Calculated properties

DFT-LDA run on WV₃S₄Te₄ in P-6m2 finished: electronic DOS in a window of about ±0.4 eV centered on the Fermi energy = 0.705 states/eV per atom, spin polarization near the Fermi level = -5.04 %, largest atomic spin magnetic moment = 0.295 μ_B
BLYP run on NiPt₃Si₈ in Pm-3m, (110)-plane biaxial strain: -1.2% finished: electronic DOS in a window of about ±0.4 eV centered on the Fermi energy = 0.307 states/eV per atom
r2SCAN meta-GGA run on W₂Ru₄IrPt in C2, atomic ordering with Amm2 symmetry finished: electronic DOS in a window of about ±0.4 eV centered on the Fermi energy = 0.504 states/eV per atom
WC run on Ba₂CoOsO₆ in P4/mmm, ordered, space group P4/mmm, 33% unlike pairs finished: electronic DOS in a window of about ±0.4 eV centered on the Fermi energy = 0.600 states/eV per atom, spin polarization near the Fermi level = -34.84 %, largest atomic spin magnetic moment = 2.243 μ_B
r2SCAN meta-GGA run on SrCa₃Pt₂Pd in R3m, ordered, space group R3m, 50% unlike pairs finished: electronic DOS in a window of about ±0.4 eV centered on the Fermi energy = 0.304 states/eV per atom
BEEF-vdW run on YHfPt₆ in Cmmm, atomic ordering with P4/mmm symmetry finished: electronic DOS in a window of about ±0.4 eV centered on the Fermi energy = 0.482 states/eV per atom
r2SCAN-L run on Cd6SnSSe6 in R3m finished: electronic DOS in a window of about ±0.4 eV centered on the Fermi energy = 0.092 states/eV per atom
rev-vdW-DF2 run on Sc3TeS2 in P-3m1, at 2 GPa finished: electronic DOS in a window of about ±0.4 eV centered on the Fermi energy = 0.594 states/eV per atom